Calculated properties

formula  space group  system  method  remark  surface energy [J/m^2]
Pd2Si  P4/nmm  (100) surface, 3.7 Å film  SevenNet-l3i5 (machine-learned potential)  -  1.02
Ti3Ru2Sn3(10-10)  P-62m  18.8 Å slab  PBEsol  -  1.85
Ta6NbCo6(10-11)  R-3m  8.4 Å slab  HSE06  doubtful: it includes the strain energy of another functional's geometry  3.27
Fe2CoPt2Ni  P4mm  (110) surface, 7.5 Å film  PET-OMat-S (machine-learned potential)  -  2.16
ZrRuIn(010)  Cmcm  11.8 Å slab  r²SCAN  -  0.91
Y3Pd2Zn(10-10)  P-3m1  12.8 Å slab  AM05  doubtful: it includes the strain energy of another functional's geometry  1.36
Cd3HgS3Se(010)  Cm  4.2 Å slab  LDA  doubtful: it includes the strain energy of another functional's geometry  0.43
Ba3Sr(11-20)  P-6m2  4.3 Å slab  rev-vdW-DF2  doubtful: it includes the strain energy of another functional's geometry  0.41